1. barium tetratitanate in Pmmn, orthorhombic, Mn_Ti, 4e site (0.25, 0.63, 0.25): r2SCAN with HSE06 band edges (remark: further charges may be stable) Ec − ε(+/0) 3.55 eV, ε(0/−) − Ev 2.94 eV, Ec − ε(0/−) 1.49 eV, ε(−/2−) − Ev 3.44 eV, Ec − ε(−/2−) 0.99 eV